First-principles data

crystal; space group; case; theory; remark; result
Ga2Al3YN6; P3m1; -; MACE-MPA-0 (machine-learned potential); -; minimum optical phonon frequency ω_min at the Γ point (imaginary modes negative) 75.37 cm⁻¹
Na2PtO3; Fddd; -2% biaxial strain in the (001) plane; HSE06@PBE; -; computed E_gap 3.11 eV
L12 ZrIr3; Pm-3m; +1% biaxial strain in the (001) plane, other dimensions held; PBE; doubtful: differences from other cells or methods may come from unequal k-meshes, smearings or other settings; minimum optical phonon frequency ω_min at the Γ point (imaginary modes negative) 126.6 cm⁻¹
ordered AlAs0.5Sb0.5; P-4m2; (001) in-plane biaxial strain of +2%; WC; -; computed direct gap E_g,dir 0.503 eV
ScMgKN2; P-4m2; uniaxial [001] strain of +2.4%, laterally clamped; PBEsol; -; "elastic strain energy 2.227 meV/atom; uniaxial normal stress (compression negative) 1.548 GPa"
HfNiSi; F-43m; -3% biaxial strain in the (001) plane; PBEsol; without LO-TO splitting; highest Γ-point phonon frequency 350 cm⁻¹
Zn2Cd3MgS6; P3m1; -; PBE+D4; -; hole eff. mass (directional harmonic avg.) 0.491 m₀
Pd2Pt2GeSi3; Pm; -4.5% (001) biaxial strain, out-of-plane dimension fixed; PBEsol; -; computed E_gap 0.00 eV